First-principles data

We ran r2SCAN+rVV10 on the reaction [C4H9S]* + TaCl5 → Cl* + [C4H9S]TaCl4* at a full inhibitor layer of butanethiol (bound by BuSH → C4H9S* + ½ H2; 5.9 per nm²), less one molecule per cell, on bare Mo(110) (1.54 nm² cell) (remark: not checked against measurements; other bonds change too; the separated products may be too high) and found that its reaction energy to the fully separated products, referenced to the separated reactants is 1.61 eV. We ran optB88-vdW//rev-vdW-DF2 on the dissociation step *C2H5 → *CH3 + *CH2 on the (10-15) facet of Ru (remark: not checked against measurements) and found that its reaction energy with each species adsorbed separately is -0.21 eV.